(100)-oriented ordered PbS0.2Te0.8 surface in C2/m, #12, 12.9 Å film / r²SCAN / calculated band-gap energy 1.23 eV
Sc5GeTe5 in C2/m, #12 / GGA-PBEsol / calculated band-gap energy 0.00 eV